Calculated properties

compound & space group & method & heat of formation [eV atom⁻¹] \\
\hline
LaCu2Ga2 & I4/mmm, tetragonal & LDA & -0.4 \\